formula & theory & remark & result \\
\hline
gas-phase dissociation Al(tBu) → Al + tBu & r²SCAN-D4//ωB97X-D3(BJ) & not checked against measurements & BDE at 0 K 2.14 eV \\
Si3H8(ads) → SiH3SiH2(ads) + SiH3(ads) on mixed-terminated (Co/Si) CoSi2(110) & harmonic transition-state theory on RPBE//rev-vdW-DF2 & a bond is so stretched that an adsorbate may be little more than its pieces; a lower path, on which other bonds change too, may exist; it probably has a faster way to split; only an estimate, as no saddle converged; a reactant or product has no intact minimum & log10 of the reverse reaction rate per site in s⁻¹ at unit coverages and 300 °C -0.6 \\